DFT results

When a neutral Ca vacancy defect (next to 8 Ca and 6 In) in Ca4In3 intermetallic in R-3 (28-site supercell) is calculated with r2SCAN+SOC, the density of states within about 0.4 eV of the Fermi level is 0.522 states/eV per atom. When MoCr3Rh4 intermetallic in I4/mmm is calculated with DFT-LDA (remark: not the ground state), the net moment is 0.0 μB per atom. When the (100) surface of Fe8Sn in I4/mmm (11.3 Å film) is calculated with HSE06 hybrid DFT, the calculated band gap is 0.0 eV. We ran MACE-MPA-0 (machine-learned potential) on a (001) slab of Ta6Mo5Co intermetallic in Immm (13.5 Å thick film) and found that its surface energy is 2.8 J/m². When MnCo3Al2 intermetallic in P4/mmm is calculated with DFT (PBEsol), the transverse speed of sound in a polycrystal is 4.050 km/s and the elastic Debye temperature is 598.8 K. We ran r2SCAN meta-GGA on a (110) slab of Pt5Pd intermetallic in P4/mmm (7.8 Å thick film) and found that its surface energy is 2.0 J/m². When a neutral Ag-on-Sb antisite in AgSbO3 (silver metaantimonate) in C2/m (30-atom host supercell, chemical potentials taken from the elemental phases) is calculated with SCAN+rVV10 (remark: doubtful: it includes the strain energy of another functional's geometry), the defect formation energy is 6.3 eV. When the (001) surface of Hf2Mo2C3 in C2/m (10.4 Å film) is calculated with DFT (PBEsol), the calculated band gap is 0.0 eV. We ran r2SCAN meta-GGA on a neutral Ca vacancy in CaCu2SiS4 in I-42m (32-atom cell) and found that its mean outward shift of the defect site's first shell of neighbours is -0.113 Å and its largest shift of a host atom is 0.118 Å. We ran MACE-MPA-0 (machine-learned potential) on Cd4La3GdPd8 in R-3m and found that its elastic constant C44 is 22.81 GPa, its highest zone-centre vibration of the computed cell is 165.7 cm⁻¹, its Poisson's ratio (Hill average) is 0.329, its longitudinal speed of sound in a polycrystal is 3.349 km/s, its transverse speed of sound in a polycrystal is 1.692 km/s and its elastic Debye temperature is 200.7 K. We ran HSE06 hybrid DFT on a (110) slab of V5Mo4Rh intermetallic in P4/mmm (8.6 Å thick film) and found that its work function is 4.7 eV. When a neutral Zr-on-Al antisite in ZrGa2Al intermetallic in I-4m2 (36-atom host supercell, chemical potentials taken from the elemental phases) is calculated with HSE06 hybrid DFT (remark: doubtful: it includes the strain energy of another functional's geometry), the defect formation energy is 1.1 eV. When Fe2Co2PtNi in P-3m1 is calculated with DFT (PBEsol), the density of states within about 0.2 eV of the Fermi level is 0.577 states/eV per atom, the spin polarisation near the Fermi level is -44.24 % and the largest spin moment on one atom is 2.742 μB. We ran DFT-LDA on a neutral Hf vacancy defect (site 3 of 4) in ordered HfSe1.5Te0.5 in P3m1 (36-site supercell) and found that its density of states within about 0.4 eV of the Fermi level is 0.164 states/eV per atom. We ran r2SCAN meta-GGA on an Ag dopant on a Ta site in TaTe4 (tantalum tetratelluride) in C2/c (1 out of 6) (remark: doubtful) and found that its substitution energy is 2.1 eV. When a (100) slab of BeCdSe2 (beryllium cadmium selenide) in Pna21 (16.8 Å thick film) is calculated with HSE06 hybrid DFT, the surface energy is 0.3 J/m².